Calculated properties

When an isolated pair of neutral S and Ni atoms (lowest electronic state found, relative to the separate atoms) is calculated with scalar-relativistic MP2 (remark: not checked against measurements), the V(r = 0.2 Å) is 8533.3 eV, the V(r = 0.25 Å) is 5341.7 eV, the V(r = 0.3 Å) is 3489.8 eV, the V(r = 0.35 Å) is 2346.8 eV, the V(r = 0.4 Å) is 1623.4 eV and the V(r = 0.45 Å) is 1161.3 eV.
We ran harmonic transition-state theory on optB88-vdW//rev-vdW-DF2 on c-C5H5(a) + O(a) → c-[CCHCHCHCH](a) + OH(a) on Ru(10-15) (remark: the same calculation in rev-vdW-DF2 missed its lab check on barriers) and found that its log10 of the forward rate constant in site⁻¹ s⁻¹ at 200 °C and unit coverages is -2.4, its log10 of the forward rate constant in site⁻¹ s⁻¹ at 300 °C and unit coverages is 0.4, its log10 of the forward rate constant in site⁻¹ s⁻¹ at 400 °C and unit coverages is 2.3 and its base-10 logarithm of the per-site reverse rate constant in s⁻¹ at 300 °C and unit coverages is 1.3.
We ran rev-vdW-DF2//r²SCAN+rVV10 on the reaction N-H* + MoCl5 → N-MoCl4* + HCl at a full inhibitor layer of butanoic acid (bound by nPrCOOH + NH2* → C4H7O2* + NH3; 4.3 per nm²), less one molecule per cell, on amorphous Si3N4 with surface densities of 4.3 NH2 and 4.3 NH per nm² (surface cell area 1.16 nm²) (remark: not checked against measurements; its edge-sharing tetrahedra may be unusually reactive; one patch of a glass that a learned potential made; the separated products may be too high; the slab has a lower form) and found that its reaction energy to the fully separated products, referenced to the separated reactants is 0.97 eV.
When one Rh atom on free-standing pristine monolayer 1T-TiS2 is calculated with r²SCAN+rVV10 (remark: not checked against measurements), the penetration barrier through the sheet from the landing site is 1.69 eV.
We ran r²SCAN+rVV10 on a C atom (bonded to 3 H and Al; one of 2 alike) of intact adsorbed AlMe2Cl on Al2O3 (amorphous, 7.2 surface F per nm²) (at a coverage of 0.90/nm²) (remark: one small patch, and a learned potential made the glass; the surface is metastable, as it has a lower form; a bond of the surface opens) and found that its C–H bond length is 1.09 Å, its C–Al bond length is 1.93 Å and its vertical distance above the highest heavy atom of the adsorbate-free surface is 3.2 Å.
When bis(ethylbenzene)molybdenum adsorbed on a full inhibitor layer of (dimethylamino)trimethylsilane (bound by SiMe3(NMe2) → SiC5H14N* + ½ H2; 2.0 per nm²), less one molecule per cell, on bare W(110) (1.48 nm² cell) is calculated with transition-state theory on optB88-vdW//r²SCAN+rVV10 (remark: not checked against measurements; a structure isn't fully relaxed; with estimated vibrations), the Arrhenius activation energy of molecular desorption at 250 °C is 2.27 eV, the common logarithm of k_des in s⁻¹ for the molecularly adsorbed species leaving intact at 150 °C is -7.2, the common logarithm of k_des in s⁻¹ for the molecularly adsorbed species leaving intact at 250 °C is -2.0 and the common logarithm of k_des in s⁻¹ for the molecularly adsorbed species leaving intact at 350 °C is 1.5.
We ran transition-state theory on ωB97M-V//r²SCAN+rVV10 on the reaction O-H* + Ru(EtCp)2 → O-Ru(EtCp)* + EtCpH (Ru(EtCp)2 = bis(ethylcyclopentadienyl)ruthenium) at a full inhibitor layer of (dimethylamino)trimethylsilane (bound by SiMe3(NMe2) + H* → SiC3H9* + C2H7N; 2.5 per nm²) on (101) surface of α-cristobalite SiO2 with 4.9 single Si-OH groups per nm² (1.63 nm² surface unit cell, gas-phase pressure of 10 Pa) (remark: not checked against measurements; a higher saddle may lie on the way; with estimated vibrations) and found that its log10 of net reaction events per site per second at 150 °C, disregarding competing reactions is -42.1, its log10 of net reaction events per site per second at 250 °C, disregarding competing reactions is -34.7 and its log10 of net reaction events per site per second at 350 °C, disregarding competing reactions is -29.6.
When the reaction TaCl5 → TaCl4* + Cl* at a full inhibitor layer of aniline (bound by aniline → C6H6N* + ½ H2; 5.4 per nm²), less one molecule per cell, on clean copper (111) surface (1.48 nm² surface unit cell, gas-phase pressure of 10 Pa) is calculated with transition-state theory on r²SCAN+rVV10 (remark: not checked against measurements; from a constrained structure, not a true saddle; the product can fall back, so it assumes a further step that takes 1 s; the top may be a constrained point on the way into the layer; with estimated vibrations), the log10 of net reaction events per site per second at 250 °C, disregarding competing reactions is -25.4, the log10 of net reaction events per site per second at 400 °C, disregarding competing reactions is -22.6 and the log10 of net reaction events per site per second at 550 °C, disregarding competing reactions is -20.8.
When gaseous ZrCpCl3⁺ (doublet, cation of: trichloro(cyclopentadienyl)zirconium) is calculated with ωB97X-D3(BJ), the zero-point energy correction is 2.360 eV.
When a substitutional fluorine impurity (F_O) in amorphous In-Ga-Zn-O of composition In:Ga:Zn = 5:1:3 (½F2 and ½O2 reservoirs, electron chemical potential at the CBM, O site with Ga/Zn/In bonds of 1.79/1.88/2.10 Å in the defect-free cell) is calculated with HISS (remark: a learned potential made the glass; not checked against measurements; one site in one model; includes a lasting rearrangement of the glass), the formation energy of the defect in the -1 charge state is 0.91 eV.
When the etch step (*Si)SiH2Cl + H2O(g) → *SiH + SiH2Cl(OH)(g) (H2O breaking the last Si-Si back bond) on Si(111) with one H on each top Si atom (1.15 nm² supercell) is calculated with transition-state theory on rev-vdW-DF2//r²SCAN+rVV10 (remark: r2SCAN+rVV10 missed its lab check on barriers), the log10 of the rate per vacant site in s⁻¹ for barrier crossing from the gas phase, 1 Torr and 25 °C is -16.4, the log10 of the rate per vacant site in s⁻¹ for barrier crossing from the gas phase, 1 Torr and 250 °C is -8.4, the log10 of the rate per vacant site in s⁻¹ for barrier crossing from the gas phase, 1 Torr and 600 °C is -4.0, the log10(k/s⁻¹) from the adsorbed state at 25 °C is -9.8 and the log10(k/s⁻¹) from the adsorbed state at 250 °C is -1.0.
We ran DFT (PBEsol) on O substituting for N in a stack of amorphous ZrO2 sandwiched between TiN(001) electrodes, with 5.2 nm⁻² of excess O (6-fold Ti-coordinated site in the electrode, 4.3 Å from interface 1, 8.6×10¹³ cm⁻²) (remark: one site in one model; not checked against measurements) and found that its E_f at the electrode's EF (O2 and N2 molecule references) is -1.44 eV.
We ran binary-encounter-Bethe (BEB) theory on Hartree-Fock orbitals with an ωB97M-V threshold on gaseous GeBr (name: bromogermylidyne radical) (remark: not checked against measurements) and found that its maximum total electron ionization cross section σ_max is 8.32 Å² and its electron energy at the peak of the ionisation cross section is 53 eV.
We ran DFT (PBEsol) on Si migration by the interstitial mechanism in HfO2 in Pca21 (path: the lowest for long-range travel along one line, charge 0) (remark: a rival form or path lies close; not checked against measurements) and found that its ΔP_min, lowest principal value of the transition-state elastic dipole tensor less the orientational average of the ground-state one (P > 0 for expansion) is 6.5 eV, its middle eigenvalue of ΔP = P_saddle − ⟨P_ground state⟩, with ⟨ ⟩ the average over orientations (positive for lattice expansion) is 13.7 eV and its maximum eigenvalue of the elastic dipole difference P_saddle − ⟨Pgs⟩, with ⟨ ⟩ the average over orientations (positive = expansive) is 22.7 eV.
When gaseous Zn(O2CH)2⁺ (doublet, rearranged, cation of: bis(formato)zinc) is calculated with ωB97X-D3(BJ), the q_Hirshfeld(Zn) is 0.82 e and the unpaired spin population on zinc from Hirshfeld analysis is 0.00.
When gaseous AsH2(SiH3)⁻ (doublet, anion of: (silyl)arsine) is calculated with ωB97X-D3(BJ) (remark: the ion is at best metastable), the q_Hirshfeld(As) is -0.30 e, the Hirshfeld atomic charge of each terminal H bound to the As centre is -0.06 e, the Hirshfeld charge of the silyl group is -0.57 e, the unpaired spin population on arsenic from Hirshfeld analysis is 0.39, the Hirshfeld spin population on each terminal H atom bonded to the central As is 0.01 and the sum of Hirshfeld atomic spin populations over the silyl ligand is 0.59.
When the Si_Hf-C_O associate in HfZrO4 in #7 (polar orthorhombic phase, alternating Hf and Zr (001) planes, +4 charge state, 4-fold coordinated O site, C1 symmetry) is calculated with r2SCAN meta-GGA, the ⟨d(C–O)⟩ over 2 O neighbors of the defect C is 1.280 Å, the ⟨d(Si–O)⟩ over 2 O neighbors of the defect Si is 1.666 Å and the net μ_spin is 0 μB.
When diffusion of the Co vacancy in bulk fluorite CoSi2 is calculated with RPBE (remark: not checked against measurements), the E_mig is 2.32 eV.
We ran PBEsol + Boltzmann transport with a constant relaxation time on YPdSn in Pnma (r2SCAN structure, axes b < a < c) (remark: the same calculation in r2SCAN missed its lab check on Hall coefficients for a constant mean free path; a component's sign depends on the scattering that is assumed) and found that its ordinary Hall coefficient R0 at 295 K in a weak field parallel to a (negative for electron-like carriers) is 8.37 ×10⁻¹⁰ m³/C, its ordinary Hall coefficient R0 at 295 K in a weak field parallel to b (negative for electron-like carriers) is 0.328 ×10⁻¹⁰ m³/C, its low-field ordinary Hall coeff. (295 K, B ∥ c, n-type negative) is 3.54 ×10⁻¹⁰ m³/C and its ordinary RH at 295 K (low-field limit, directional average, negative if electron-like) is 4.08 ×10⁻¹⁰ m³/C.
We ran PBE0-D3(BJ) on gaseous ZnHEt and found that its μ is 0.60 D, its highest occupied molecular orbital (HOMO) energy is -7.08 eV, its calculated HOMO–LUMO gap is 6.60 eV, its zero-point vibrational energy (ZPVE) is 185.5 kJ mol⁻¹, its standard-state entropy at 298 K is 297 J/(mol K) and its harmonic frequency of the mode with the highest IR intensity is 1926 cm^-1.
We ran HSE06 ΔSCF on an O atom (bonded to 1 C at 1.46 Å and 2 Al at 1.88 to 1.90 Å; 0.4 Å into the amorphous Al2O3 from the interface at the C face (000-1) of 4H-SiC) in a stack of Al2O3-covered 4H-SiC(0001) (remark: atoms' shifts narrowly missed their lab check; one small model of the interface) and found that its core-level shift (CLS) of O 1s from its mean binding energy at interior sites of the amorphous Al2O3 is 0.13 eV.
When SiH2I2 adsorbed on hydroxylated anatase TiO2(001), with 4.7 terminal OH per nm² (coverage 0.78 per nm², reacted: split into SiH2I (on O) and I (on Ti), 1 I-Si bond opened) is calculated with HSE06-D3//r²SCAN+rVV10 (remark: not checked against measurements; the real surface's reconstruction is left out; other products may be lower), the energy of reactive adsorption from the gas phase, negative for exothermic adsorption is -1.40 eV.
When the reaction AlClI3* → AlI3* + Cl* on Al/Co-terminated CoAl(110) is calculated with harmonic transition-state theory on RPBE//rev-vdW-DF2 (remark: an adsorbate has partly split; a lower path, on which other bonds change too, may exist; the saddle is mainly another motion than the bond's breaking), the base-10 logarithm of the per-site reverse rate constant in s⁻¹ at 300 °C and unit coverages is 0.4.
When an I atom (bonded to Ni and Al of the surface) of reacted SiI4 (split into Si (on Al and Ni) and 4 × I (on Al and Ni)) on bare (110) face of NiAl (at a coverage of 1.08/nm²) is calculated with PBEsol ΔSCF on r²SCAN+rVV10 geometries (remark: its lab check passed, but had no case like this; other products may be lower), the I 3d5/2 binding energy (referenced to the Fermi level, calibrated to one measured line) is 619.34 eV.
We ran r2SCAN meta-GGA on P21/c-phase Hf0.5Zr0.5O2 with 6.25% of the cation sites taken by Sc and 3.12% of the anion sites taken by F (0 GPa, Hf15Zr15Sc2O62F2 quasirandom supercell, single configuration) (remark: not checked against measurements) and found that its total energy relative to the ferroelectric orthorhombic phase (Pca21) is -53.6 meV per formula unit.
When one Ar atom in a-ZrO2 (site of lowest insertion energy in one supercell, nearest atom of the unperturbed glass 2.13 Å from its center, tightest contact Ar–O 2.62 Å, thermal motion neglected) is calculated with r²SCAN+rVV10 (remark: a learned potential made the glass), the highest harmonic normal-mode frequency of the gas species with the glass network fixed is 250 cm^-1, the 2nd highest guest harmonic frequency in the frozen-host approximation is 170 cm^-1 and the 3rd highest harmonic normal-mode frequency of the gas species with the glass network fixed is 150 cm^-1.
When a short-circuited TiN(111)/Hf0.5Zr0.5O2(001)/TiN(111) capacitor with a polar Pca2_1 film and Ti-terminated electrodes (8 cation planes thick, ordered alloy, rock-salt TiN strained to fit the film, abrupt single-domain model, polarization counted from cubic fluorite, with 1 O added for each outermost cation at its top interface, polarized toward the top interface) is calculated with HSE06 band edges on the r²SCAN+rVV10 line-up (remark: this method missed its lab check; a band edge is near the Fermi level in r2SCAN+rVV10, so carriers may spill into the film), the electron SBH at the interface on the tail side of the polarization vector is 1.29 eV, the Φn (P pointing toward the interface) is 0.69 eV, the hole barrier height for polarization directed away from the interface is 4.48 eV and the hole injection barrier at the electrode to which the polarization points is 5.08 eV.
We ran r²SCAN+rVV10//rev-vdW-DF2 on AlH(CH3)2F adsorbed on the Al/Ir-terminated IrAl(110) surface (remark: the same calculation in rev-vdW-DF2 missed its lab check; a bond is so stretched that an adsorbate may be little more than its pieces; some starts fell apart, so it may be short-lived) and found that its ΔE_form (ref. Al(s), CH4(g), HF(g), H2(g)) is -3.11 eV.
We ran ωB97X-D3(BJ) on the gas-phase abstraction Zn(CH3)2 + CH3 → Zn(CH2)(CH3) + CH4 and found that its entropy of reaction at 298 K and 1 bar is -1.5 J/(mol K) and its ΔZPVE from reactants to products is 5.3 kJ mol⁻¹.
We ran r²SCAN-D4//ωB97X-D3(BJ) on gaseous MoOCl(OtBu) (name: (tert-butoxo)chlorooxomolybdenum) (remark: not checked against measurements) and found that its IP_vert is 8.00 eV, its ionization energy (adiabatic) is 7.61 eV, its EA (vertical) is 1.17 eV, its electron affinity E(optimized neutral) − E(optimized anion) is 1.35 eV and its negative-ion vertical detachment energy is 1.48 eV.
When a Si_Ga center in zinc-blende GaAs (net charge +1 e) is calculated with r2SCAN meta-GGA, the Si self-force constant (same in all directions) is 12.1 eV/Å².
We ran harmonic transition-state theory on RPBE//rev-vdW-DF2 on SiH4* → SiH3* + H* on Ni/Si-terminated NiSi(111) (remark: the saddle is mainly another motion than the bond's breaking) and found that its base-10 logarithm of the per-site reverse rate constant in s⁻¹ at 300 °C and unit coverages is 0.0 and its log10 of the reactive sticking coefficient at 300 °C is -5.9.